TaVSi$_{2}$As$_{2}$ (P4mm)
functional: DFT (PBEsol)
lowest zone-center optical phonon frequency (negative if imaginary): 108.1 cm-1

Cu$_{3}$Ag$_{3}$Al$_{2}$ (P-62m)
functional: DFT (PBEsol)
lowest zone-center optical phonon frequency (negative if imaginary): 52.34 cm-1
phonon-limited in-plane resistivity ρ$_{ab}$ at 300 K: 9.017 micro-ohm cm
phonon resistivity ρ$_{ph}$ parallel to c at T = 300 K: 6.484 micro-ohm cm
EPC constant λ: 0.215
electron mean free path at 300 K: 20.32 nm

Ga2Al3P4As (Imm2)
functional: GFN1-xTB (tight binding)
lowest zone-center optical phonon frequency (negative if imaginary): 65.86 cm-1

CuPO$_{2}$ (I-42d)
functional: DFT (PBEsol)
lowest zone-center optical phonon frequency (negative if imaginary): -603.9 cm-1

Ca2AuN (R3m)
functional: DFT (PBEsol)
lowest zone-center optical phonon frequency (negative if imaginary): 79.05 cm-1

Pd$_{2}$CdZn$_{6}$ (P-62m)
functional: DFT (PBEsol)
lowest zone-center optical phonon frequency (negative if imaginary): 27.20 cm-1

YTiGe (P4/nmm)
functional: r2SCAN meta-GGA
lowest zone-center optical phonon frequency (negative if imaginary): 112.0 cm-1

TaW$_{4}$ (R-3m), -1% biaxial strain in the (11-20) plane
functional: HSE06 hybrid DFT
lowest zone-center optical phonon frequency (negative if imaginary): 172.1 cm-1

SrIrGe3 (I4mm)
functional: HSE06 hybrid DFT
lowest zone-center optical phonon frequency (negative if imaginary): 98.38 cm-1

LiInS$_{2}$ (P-4m2)
functional: PET-OMat-S (machine-learned potential)
lowest zone-center optical phonon frequency (negative if imaginary): 95.47 cm-1

Ga$_{2}$Al$_{4}$N$_{3}$As$_{3}$ (Pmm2)
functional: DFT (PBEsol)
lowest zone-center optical phonon frequency (negative if imaginary): 54.49 cm-1

NiCrF6 (R-3), on the lattice of NiMoF6
functional: HSE06 hybrid DFT
lowest zone-center optical phonon frequency (negative if imaginary): 77.17 cm-1

ScGa4N5 (I-4m2)
functional: DFT (PBEsol)
lowest zone-center optical phonon frequency (negative if imaginary): 103.3 cm-1
average lattice thermal conductivity at 300 K: 67.15 W/m-K
300 K lattice thermal conductivity (LTC) transverse to the c axis: 83.08 W/m-K
average lattice thermal conductivity of the isotopically pure crystal at 300 K: 73.46 W/m-K

SrCu$_{2}$Al$_{3}$ (P6/mmm)
functional: HSE06 hybrid DFT
lowest zone-center optical phonon frequency (negative if imaginary): 103.0 cm-1

L21 MnRh$_{2}$Ti, on the lattice of MnRh2Ga
functional: DFT (PBEsol)
lowest zone-center optical phonon frequency (negative if imaginary): 206.2 cm-1

ScNbAl$_{4}$ (F-43m)
functional: optB88-vdW
lowest zone-center optical phonon frequency (negative if imaginary): 126.6 cm-1

In$_{4}$GeSb$_{2}$Se (I-42m)
functional: PBEsol+D3(BJ)
lowest zone-center optical phonon frequency (negative if imaginary): 34.71 cm-1

Ti$_{3}$AuRh$_{2}$ (P4/mmm)
functional: HSE06 hybrid DFT
remark: doubtful
lowest zone-center optical phonon frequency (negative if imaginary): 63.61 cm-1

Hf$_{2}$TiNbN$_{4}$ (P3m1)
functional: MACE-MPA-0 (machine-learned potential)
lowest zone-center optical phonon frequency (negative if imaginary): 96.23 cm-1

MnCo$_{3}$ (R-3m)
functional: HSE06 hybrid DFT
lowest zone-center optical phonon frequency (negative if imaginary): 110.6 cm-1

CuSbF$_{6}$ (R-3)
functional: DFT (PBEsol)
lowest zone-center optical phonon frequency (negative if imaginary): 20.78 cm-1

ordered Ba$_{0.5}$Sr$_{0.5}$In$_{0.25}$Ga$_{0.75}$Al (I4mm)
functional: DFT (PBEsol)
lowest zone-center optical phonon frequency (negative if imaginary): 64.26 cm-1

gamma-FeSi$_{2}$, +1% biaxial strain in the (111) plane
functional: HSE06 hybrid DFT
lowest zone-center optical phonon frequency (negative if imaginary): 280.4 cm-1

CaCdPH (P6$_{3}$mc)
functional: SevenNet-0 (machine-learned potential)
lowest zone-center optical phonon frequency (negative if imaginary): 55.52 cm-1